Crystal & Symmetry & Case & Theory & Result \\
\hline
orthorhombic CaZrO3 & Pnma & -0.8% uniaxial strain along [010] & PET-OMAD-S (machine-learned potential) & strain-induced change in total energy 0.626 meV atom⁻¹; uniaxial normal stress (compression negative) -1.963 GPa \\
La2Si2O7 & C2/m & - & SevenNet-l3i5+D3(BJ) (machine-learned potential) & lowest optical phonon frequency at Γ (imaginary shown as negative) 48.94 cm^-1 \\
Pt2AuTe6 & P-31m & - & HSE06 & computed bandgap energy 0.00 eV \\
Pd4Ca2As3Sb & P-4m2 & - & r2SCAN+SOC & volume 19.9 Å³/atom \\